{"formula": "C₁₃H₁₃BrN₂O₄", "sg": "P1̄", "xc": "r²SCAN+rVV10", "field gradient Vzz (Br) [×10²¹ V/m²]": 71.6, "field gradient's asymmetry (Br)": 0.16, "quadrupole coupling size (Br) [MHz]": 535, "highest NQR line (Br) [MHz]": 268}
{"formula": "Sr2Au5Ga3", "sg": "Ibam", "xc": "r2SCAN", "field gradient Vzz (Sr) [×10²¹ V/m²]": 0.67, "field gradient's asymmetry (Sr)": 0.77, "quadrupole coupling size (Sr) [MHz]": 4.92, "highest NQR line (Sr) [MHz]": 0.779}
{"formula": "MnPt2Zn8", "sg": "Immm", "xc": "r2SCAN", "field gradient Vzz (Mn) [×10²¹ V/m²]": 2.40, "field gradient's asymmetry (Mn)": 0.87, "quadrupole coupling size (Mn) [MHz]": 19.2, "highest NQR line (Mn) [MHz]": 5.18}
{"formula": "Y₅Sn₃Se", "sg": "P6₃/mcm", "xc": "r2SCAN", "field gradient Vzz (Sn) [×10²¹ V/m²]": 10.9, "field gradient's asymmetry (Sn)": 0.18, "field gradient Vzz (Se) [×10²¹ V/m²]": -4.58, "field gradient's asymmetry (Se)": 0.00}
{"formula": "ordered La₂Se₀.₅S₂.₅", "sg": "Immm", "xc": "r²SCAN+rVV10", "field gradient Vzz (Se) [×10²¹ V/m²]": -3.35, "field gradient's asymmetry (Se)": 0.64}
{"formula": "Y₆PdAs₂Se₃", "sg": "C2/m", "xc": "r2SCAN", "field gradient Vzz (As) [×10²¹ V/m²]": 1.03, "field gradient's asymmetry (As)": 0.99, "quadrupole coupling size (As) [MHz]": 7.72, "highest NQR line (As) [MHz]": 4.45}
{"formula": "Sc₄BiPTe₂", "sg": "P2/m", "xc": "r2SCAN", "field gradient Vzz (Bi) [×10²¹ V/m²]": -1.68, "field gradient's asymmetry (Bi)": 0.21, "quadrupole coupling size (Bi) [MHz]": 17.1, "highest NQR line (Bi) [MHz]": 2.84, "field gradient Vzz (P) [×10²¹ V/m²]": -0.57, "field gradient's asymmetry (P)": 0.33}
{"formula": "ordered MnRh₂Ga₀.₅Al₀.₅", "sg": "P4/mmm", "xc": "r2SCAN", "field gradient Vzz (Al) [×10²¹ V/m²]": 0.13, "field gradient's asymmetry (Al)": 0.47, "quadrupole coupling size (Al) [MHz]": 0.447, "highest NQR line (Al) [MHz]": 0.129}